rhombohedral Gd2H4Se (space group R-3m) by r²SCAN shifted to the HSE06 gap -> zero-frequency electronic refractive index 2.63, ion-clamped dielectric constant 6.90, index of refraction at 589 nm 2.85, long-wavelength birefringence 0.092, birefringence at 589 nm 0.173, direct absorption onset at α = 1 μm⁻¹ 2.56 eV
trigonal Cd5O4(OH)2 (space group P-3m1) by r²SCAN+rVV10 shifted to the HSE06 gap -> zero-frequency electronic refractive index 2.11, ion-clamped dielectric constant 4.46, index of refraction at 589 nm 2.23, long-wavelength birefringence 0.069, birefringence at 589 nm 0.112, direct absorption onset at α = 1 μm⁻¹ 2.44 eV
ZnInF3 (space group Pm-3m) by r²SCAN shifted to the HSE06 gap -> zero-frequency electronic refractive index 1.93, ion-clamped dielectric constant 3.73, index of refraction at 589 nm 2.01, V-number 16, direct absorption onset at α = 1 μm⁻¹ 3.95 eV, calculated energy difference ΔE (absorption onset minus band gap) 0.36 eV
orthorhombic Tl2GaBr3 (space group Immm) by r²SCAN+rVV10 shifted to the HSE06 gap -> zero-frequency electronic refractive index 2.29, ion-clamped dielectric constant 5.24, index of refraction at 589 nm 2.47, long-wavelength birefringence 0.020, birefringence at 589 nm 0.021, direct absorption onset at α = 1 μm⁻¹ 2.47 eV
triclinic CrPuO4(OH)2 (space group P-1) by r²SCAN shifted to the HSE06 gap -> zero-frequency electronic refractive index 2.84, ion-clamped dielectric constant 8.07, index of refraction at 589 nm 2.73, long-wavelength birefringence 1.036, birefringence at 589 nm 1.298, direct absorption onset at α = 1 μm⁻¹ 1.39 eV
hexagonal KNiCl3 (space group P63cm) by r²SCAN+U shifted to the HSE06 gap -> zero-frequency electronic refractive index 1.73, ion-clamped dielectric constant 3.01, index of refraction at 589 nm 1.76, long-wavelength birefringence 0.039, birefringence at 589 nm 0.043, V-number 35
orthorhombic SrGa2O4 (space group Ama2) by r²SCAN shifted to the HSE06 gap -> zero-frequency electronic refractive index 1.73, ion-clamped dielectric constant 3.00, index of refraction at 589 nm 1.76, long-wavelength birefringence 0.037, birefringence at 589 nm 0.038, V-number 41
orthorhombic BaSrTa2O7 (space group Immm) by r²SCAN shifted to the HSE06 gap -> zero-frequency electronic refractive index 2.02, ion-clamped dielectric constant 4.06, index of refraction at 589 nm 2.06, long-wavelength birefringence 0.033, birefringence at 589 nm 0.031, V-number 32
triclinic C17H13NO (space group P-1) by r²SCAN+rVV10 shifted to the HSE06 gap -> zero-frequency electronic refractive index 1.93, ion-clamped dielectric constant 3.72, index of refraction at 589 nm 2.05, long-wavelength birefringence 0.585, birefringence at 589 nm 0.728, V-number 8.7
Sb2Te2S (space group R-3m) by r²SCAN+rVV10 shifted to the HSE06 gap -> zero-frequency electronic refractive index 5.01, ion-clamped dielectric constant 25.1, index of refraction at 589 nm 5.72, long-wavelength birefringence 0.608, birefringence at 589 nm 0.126, direct absorption onset at α = 1 μm⁻¹ 0.84 eV
monoclinic NaTl3Fe2Cl8 (space group C2) by r²SCAN+U+rVV10 shifted to the HSE06 gap -> zero-frequency electronic refractive index 1.87, ion-clamped dielectric constant 3.49, index of refraction at 589 nm 1.92, long-wavelength birefringence 0.054, birefringence at 589 nm 0.061, V-number 26
cubic NaBaBiZrO6 (space group F-43m) by r²SCAN shifted to the HSE06 gap -> zero-frequency electronic refractive index 2.03, ion-clamped dielectric constant 4.14, index of refraction at 589 nm 2.10, V-number 23, direct absorption onset at α = 1 μm⁻¹ 3.97 eV, calculated energy difference ΔE (absorption onset minus band gap) 0.95 eV
tetragonal PrBi2O4Cl (space group P4/mmm) by r²SCAN shifted to the HSE06 gap -> zero-frequency electronic refractive index 2.23, ion-clamped dielectric constant 4.97, index of refraction at 589 nm 2.32, long-wavelength birefringence 0.111, birefringence at 589 nm 0.112, direct absorption onset at α = 1 μm⁻¹ 2.85 eV
monoclinic InSb3Se6 (space group P21/m) by r²SCAN+rVV10 shifted to the HSE06 gap -> zero-frequency electronic refractive index 3.59, ion-clamped dielectric constant 12.9, index of refraction at 589 nm 4.30, long-wavelength birefringence 0.449, birefringence at 589 nm 0.806, direct absorption onset at α = 1 μm⁻¹ 0.68 eV
NaZnZr2F11 (space group C2/m) by r²SCAN shifted to the HSE06 gap -> zero-frequency electronic refractive index 1.47, ion-clamped dielectric constant 2.16, index of refraction at 589 nm 1.48, long-wavelength birefringence 0.026, birefringence at 589 nm 0.028, V-number 81
triclinic C18H26Cl2N2 (space group P-1) by r²SCAN+rVV10 shifted to the HSE06 gap -> zero-frequency electronic refractive index 1.74, ion-clamped dielectric constant 3.02, index of refraction at 589 nm 1.79, long-wavelength birefringence 0.300, birefringence at 589 nm 0.357, V-number 20